| Formula | Space group | System | Method | Remark | Result |
|---|---|---|---|---|---|
| Tb4Zr2N5 | P-3m1 | (01-13) surface | DFT-r2SCAN | - | work function 2.6 eV |
| Cs3NdO3 | C2/m | - | DFT-HSE06 | 4f levels left out | computed bandgap energy 3.3 eV |
| MgV2O6 | P-3 | - | DFT-r2SCAN | - | net spin moment 0.0 μB/atom |
| Fe2Co7Al6 | R-3m | interstitial H (H(i)) | DFT-r2SCAN | in a cell of 15 atoms | binding energy Eb of one inserted H atom 0.09 eV; effective volume of one added hydrogen atom 1.6 Å3 |
| SmNiSb2 | P4/nmm | - | DFT-r2SCAN | 4f moments left out | net spin moment 0.0 μB/atom |
| Li5InAs2Te | I-4m2 | - | r²SCANh | - | net spin moment 0.0 μB/atom |
| SrLa2O4 | P3m1 | - | DFT-HSE06 | - | computed bandgap energy 4.9 eV |
| MgCoIr | Cmcm | - | DFT-r2SCAN | - | maximum on-site magnetic moment 1.82 μB; magnetisation μ0M 0.00 T; spin polarization ratio at the Fermi energy (absolute value) 0.00 %; lowest energy among non-FM spin configurations, referenced to FM -20.5 meV per magnetic atom |
| Ti2TaC3 | Immm | (130)-oriented surface | the study of adsorption in HSE06+D4 (starting from r²SCAN's structures) | - | energy of adsorption of hydrogen from D4-corrected HSE06 -0.25 eV |
| Zr2Ni2Sn | P4/mbm | interstitial H (H(i)) | DFT-r2SCAN | - | binding energy Eb of one inserted H atom 0.46 eV; effective volume of one added hydrogen atom 2.5 Å3; change in total cell magnetisation on addition of one hydrogen atom 0.00 μB |
| ZnAl7As8 | F-43m | - | DFT-r2SCAN | - | atomic volume 23 Å³/atom |
| ordered In1.5Ga0.5O3 | R-3 | - | the study of doping limits (r²SCAN, against HSE06's band edges) | - | VBM-referenced Fermi energy at the hole-doping limit 1.10 eV; CBM energy minus n-type Fermi-level pinning energy -1.77 eV |
| LiTi2TaN4 | Pmma | - | DFT-r2SCAN | - | enthalpy of formation -1.6 eV per atom |
| Cs4ZnSe3 | P-1 | (101)-oriented surface | r²SCAN+rVV10 | - | E_surf 0.2 J m-2 |
| ZrNb2N4 | P63/mmc | - | DFT-r2SCAN | - | computed direct band gap 0.41 eV |
| FeNi3Ge4 | Pm | dilute As solute | DFT-r2SCAN | - | enthalpy of solution of As -0.22 eV; E_sol(As) at the solubility limit -0.05 eV; ΔV_rel(As) -0.4 Å3; heat of solution at saturation minus that from the element 0.17 eV |